Task: estimate the r²SCAN+rVV10 result for a free-standing (101) slab of tetragonal (P42/nmc) Hf0.5Zr0.5O2 with 5 cation layers (indexed on a 3.6 × 3.6 × 5.2 Å cell, Hf and Zr in alternate planes, with 1 × (3 O replaced by 2 N) on each face per 45 Å² cell) (remark: not checked against measurements).
Answer: ΔE_bulk of the parent phase relative to the m-phase (P21/c) 94.9 meV per cation

Q: What does HISS give for O vacancy in amorphous In–Ga–O with a cation ratio In:Ga of 1:5 (180-atom cell, configuration 4) (remark: a learned potential made the glass; not checked against measurements; corrected for the glass's own relaxation)?
A: The Em (long-range, from the deepest site), q = +2 is 1.51 eV.